First-principles data

Q: What does r2SCAN+rVV10 give for a surface O atom (bonded to 3 Al; accepting an H bond from O; 2.4 Å below the adsorbate-free surface's top heavy atom) beside intact adsorbed acetylacetone (enol) on hydroxylated α-Al2O3(0001) (5.1 terminal OH/nm², 5.1 bridging OH/nm²) (at a coverage of 0.73/nm²) (remark: a bond of the surface opens)?
A: The shortest O–Al bond length is 1.77 Å, the largest bonded O–Al distance is 1.91 Å and the r(H···A) as hydrogen-bond acceptor from O–H is 1.60 Å.

Q: What does r2SCAN+rVV10 give for an O atom (bonded to 3 Al of the surface) of reacted NO (split into N (on Al) and O (on Al)) on bare Al(111) (coverage 0.91 per nm²) (remark: other products may be lower)?
A: The shortest adsorbate–surface O–Al distance is 1.82 Å, the longest O–Al bond length to the surface is 1.83 Å and the height z (z = 0 at the top heavy atom of the adsorbate-free surface) is 0.8 Å.